| crystal | symmetry | theory | elastic shear modulus [GPa] | Young's modulus E [GPa] |
|---|---|---|---|---|
| MgZr₂In₇ | P4/m, tetragonal | r²SCAN | 21 | 57 |